{"formula": "bare Ir(111)", "case": "ordered monolayer of the phosphonic acid C12H24F3O3P (R-PO(OH)2 → RPO3H* + ½ H2, R = 12,12,12-trifluorododecyl), 3.14 molecules per nm², 1 per cell", "xc": "r2SCAN+rVV10 on rev-vdW-DF2 geometries", "remark": "not checked against measurements; a thicker slab probably binds a little more strongly", "per-molecule reaction energy ΔE_r (from the uncoated surface and gaseous reactant, ΔE_r < 0 favorable) [eV]": -2.49}
{"formula": "pristine NiAl(110)", "case": "ordered monolayer of the alcohol C18H38O (R-OH → RO* + ½ H2, R = octadecyl), 3.46 × 10¹⁴ molecules/cm², 2 per cell", "xc": "optB88-vdW on rev-vdW-DF2 geometries", "remark": "not checked against measurements", "per-molecule reaction energy ΔE_r (from the uncoated surface and gaseous reactant, ΔE_r < 0 favorable) [eV]": -3.01}
{"formula": "pristine RuAl(110)", "case": "ordered monolayer of the carboxylic acid C9H18O2 (R-COOH → RCOO* + ½ H2, R = octyl), 3.99 × 10¹⁴ molecules/cm², 1 per cell", "xc": "r2SCAN+rVV10 on rev-vdW-DF2 geometries", "remark": "not checked against measurements; r2SCAN+rVV10's magnetism here may be an artefact", "per-molecule reaction energy ΔE_r (from the uncoated surface and gaseous reactant, ΔE_r < 0 favorable) [eV]": -1.97, "bare-substrate work function [eV]": 4.80}
{"formula": "clean rutile GeO2 (110) surface", "case": "ordered monolayer of the carboxylic acid C13H26O2 (R-COOH → RCOO* + H*, R = dodecyl, H* on a surface anion), 2.8 × 10¹⁴ molecules/cm², 1 per cell", "xc": "r2SCAN+rVV10 on rev-vdW-DF2 geometries", "remark": "not checked against measurements; sensitive to the slab's thickness", "per-molecule reaction energy ΔE_r (from the uncoated surface and gaseous reactant, ΔE_r < 0 favorable) [eV]": -3.22}
{"formula": "bare ZrN(100)", "case": "ordered monolayer of the amine C4H11N (R-NH2 → RNH2*, R = butyl), 3.82 molecules per nm², 2 per cell", "xc": "optB88-vdW on rev-vdW-DF2 geometries", "remark": "not checked against measurements", "per-molecule reaction energy ΔE_r (from the uncoated surface and gaseous reactant, ΔE_r < 0 favorable) [eV]": -1.39}
{"formula": "pristine GaN(10-10)", "case": "ordered monolayer of the carboxylic acid C3H6O2 (R-COOH → RCOO* + H*, R = ethyl, H* on a surface anion), 3.04 × 10¹⁴ molecules/cm², 1 per cell", "xc": "BEEF-vdW on rev-vdW-DF2 geometries", "remark": "not checked against measurements", "per-molecule reaction energy ΔE_r (from the uncoated surface and gaseous reactant, ΔE_r < 0 favorable) [eV]": -3.29}
{"formula": "bare β-Ga2O3(010)", "case": "ordered monolayer of the amine C12H27N (R-NH2 → RNH2*, R = dodecyl), 1.46 molecules per nm², 1 per cell", "xc": "optB88-vdW on rev-vdW-DF2 geometries", "remark": "not checked against measurements; the uncoated surface has a lower, rebuilt form", "per-molecule reaction energy ΔE_r (from the uncoated surface and gaseous reactant, ΔE_r < 0 favorable) [eV]": -3.38}
{"formula": "pristine MgO(100)", "case": "ordered monolayer of the phosphonic acid C10H6F17O3P (R-PO(OH)2 → RPO3H* + H*, R = 1H,1H,2H,2H-perfluorodecyl, H* on a surface anion), 3.25 × 10¹⁴ molecules/cm², 2 per cell", "xc": "r2SCAN+rVV10 on rev-vdW-DF2 geometries", "remark": "not checked against measurements", "per-molecule reaction energy ΔE_r (from the uncoated surface and gaseous reactant, ΔE_r < 0 favorable) [eV]": -3.24}